First-principles data

We ran HSE06 on r2SCAN geometries on an O atom (bonded to 1 In, 1 Ga and 2 Zn; 2.91 Å from the defect) at an O vacancy holding one H (charge +1; as H on metal; the missing O was bonded to 1 Ga and 2 Zn; nearest metals Ga at 1.7 Å, Zn at 1.8 Å, Zn at 2.4 Å, Zn at 3.3 Å and Zn at 3.4 Å) in amorphous InGaZnO4 of low density (5.53 g/cm³) (remark: such values missed their lab check; a learned potential made the glass) and found that its quadrupole coupling C_Q of ¹⁷O is 2.95 MHz.